{"compound": "ZrSi₅Ge₆", "space_group": "#156", "method": "DFT (PBE)", "remark": "doubtful: the gap is so narrow that the bands may be crossed or inverted", "calculated VBM–CBM gap [eV]": 0.11}
{"compound": "strontium iridium chromium oxide (Sr₃IrCr₂O₉)", "space_group": "#15", "method": "PBE+U", "average volume per atom [Å3/atom]": 12.7}
{"compound": "GeHf₃O₈", "space_group": "#47", "method": "PW91", "calculated VBM–CBM gap [eV]": 1.16}
{"compound": "CoCuZn₄Hg₄ intermetallic", "space_group": "#35", "system": "-2.4% axial strain in the [100] direction", "method": "DFT (PBE)", "length of lattice vector a [angstrom]": 5.868, "b-axis length [angstrom]": 8.392, "unit cell dimension c [angstrom]": 16.69, "calculated density [g cm⁻³]": 9.587, "average nearest-neighbor distance [angstrom]": 2.509, "shortest Cu–neighbor distance in the first coordination shell [angstrom]": 2.442}